amorphous HfO₂/amorphous SiO₂ heterostructure, O vacancy (charge +2; 0.3 Å into the amorphous HfO2 from the interface; nearest its centre are O at 1.5 Å, Hf at 2.0 Å and Si at 2.1 Å) in a stack by PBEsol on HSE06 geometries (remark: atoms' shifts narrowly missed their lab check; one small model of the interface; includes a wider rearrangement of the stack; atoms move off their sites) => defect-induced O 1s BE shift in the initial-state approximation (one atom, 2.9 Å from the defect center) 0.57 eV, defect-induced O 1s BE shift in the initial-state approximation (one atom, 3.0 Å from the defect center) 0.37 eV, defect-induced initial-state O 1s binding-energy shift for one atom 3.2 Å from the defect center (lower-valued of 2 site types at that distance) 0.37 eV, defect-induced chemical shift of the oxygen 1s binding energy (initial state, one atom, higher-valued of 2 environments at 3.2 Å from the defect centre) 0.47 eV, defect-induced Si 2p BE shift in the initial-state approximation (one atom, 3.2 Å from the defect center) 1.89 eV, defect-induced Hf 4f BE shift in the initial-state approximation (one atom, 3.4 Å from the defect center) 0.29 eV